First-principles data

* Ge(100)-(2×1), with one H on each dimer atom, surface Ge atom (bonded to 3 Ge, and to Hf of the adsorbate; 0.2 Å above the adsorbate-free surface's top heavy atom) beside the adsorbed product of the step Ge-H* + Hf(NMe2)4 → Ge-Hf(NMe2)3* + HNMe2, coverage 0.78 per nm²: r²SCAN+rVV10 (remark: the product may have lower forms) shortest bond length Ge-Ge 2.47 Å, longest bond length Ge-Ge 2.52 Å, bond length Ge-Hf (to the adsorbate) 2.78 Å